Calculations on an O atom (bonded to 1 In, 1 Ga and 2 Zn; to 1 In, 1 Ga and 1 Zn without the defect; 2.76 Å from the defect) at an O vacancy (charge 0; the missing O was bonded to 1 In and 3 Zn; nearest metals In at 1.6 Å, Zn at 1.8 Å, Zn at 2.2 Å, Zn at 2.6 Å and In at 3.2 Å) in amorphous InGaZnO4 with r2SCAN meta-GGA (remark: such values missed their lab check; a learned potential made the glass) yield a quadrupole coupling C_Q of ¹⁷O of 3.35 MHz and a field-gradient asymmetry η of 0.71.